First-principles data

## NiFe [R-3m, no. 166]
WC results
electronic density of states near the Fermi level (within about 0.2 eV): 0.917 states/eV per atom
mean Fermi speed: 3.466 10⁵ m/s
spin polarization near the Fermi level: -54.70 %
max. atomic spin moment m_s: 2.467 μB
measured: Fe0.5Ni0.5 (alloy, Fm-3m): ordered moment = 2.54 μB (single crystal, for Fe, 300 K, disordered, neutron scattering)

## ordered Hf0.5Zr0.5N [P-6m2, no. 187], +0.8% biaxial strain in the (0001) plane
PBEsol results
electronic density of states near the Fermi level (within about 0.2 eV): 0.253 states/eV per atom
strain energy: 2.559 meV per atom
average in-plane normal stress (+ tensile, − compressive): 4.913 GPa

## LaTi2BiO6 [Cm, no. 8]
r2SCAN results
electronic density of states near the Fermi level (within about 0.2 eV): 0.192 states/eV per atom

## ZrAgTeSe [R3m, no. 160], at 6 GPa
PBEsol results
electronic density of states near the Fermi level (within about 0.2 eV): 0.571 states/eV per atom
mean Fermi speed: 4.383 10⁵ m/s

## WFeZn2 [P4/mmm, no. 123]
WC results
electronic density of states near the Fermi level (within about 0.2 eV): 0.485 states/eV per atom
mean Fermi speed: 4.637 10⁵ m/s
spin polarization near the Fermi level: -2.73 %
max. atomic spin moment m_s: 2.493 μB

## CaAgCoAs2 [I-4m2, no. 119], -2.25% biaxial strain in the (110) plane, other dimensions held
PBEsol results
remark: not the ground state
electronic density of states near the Fermi level (within about 0.2 eV): 0.674 states/eV per atom
spin polarization near the Fermi level: -43.82 %
max. atomic spin moment m_s: 0.626 μB
strain energy: 10.83 meV per atom
average in-plane normal stress (+ tensile, − compressive): -4.527 GPa

## PbSi [Fm-3m, no. 225]
PBE results
electronic density of states near the Fermi level (within about 0.2 eV): 0.592 states/eV per atom
mean Fermi speed: 13.18 10⁵ m/s
total energy with respect to the I-4m2 structure: -20.37 meV per atom

## PtAu [Pm-3m, no. 221]
rSCAN results
electronic density of states near the Fermi level (within about 0.2 eV): 0.776 states/eV per atom
mean Fermi speed: 4.521 10⁵ m/s
E − E(CuPt-type): 94.55 meV per atom